Simulation summary

YSF [Pnma], -1% biaxial strain in the (001) plane / HSE06+BSE / Eb^exc of the direct-exciton ground state 0.702 eV / lowest dipole-allowed exciton energy 3.752 eV / index of refraction at 589 nm (excitons included) 2.338
AgCOBr [Pmn21] / HSE06+BSE / Eb^exc of the direct-exciton ground state 1.533 eV / lowest dipole-allowed exciton energy 2.761 eV / index of refraction at 589 nm (excitons included) 2.118
SrCaHf3O8 [Cm] / HSE06+BSE / Eb^exc of the direct-exciton ground state 0.877 eV / lowest dipole-allowed exciton energy 5.232 eV / index of refraction at 589 nm (excitons included) 2.002
ordered Ge0.25Si0.75O2 [P-4] / HSE06+BSE / Eb^exc of the direct-exciton ground state 1.777 eV / lowest dipole-allowed exciton energy 5.355 eV / index of refraction at 589 nm (excitons included) 1.572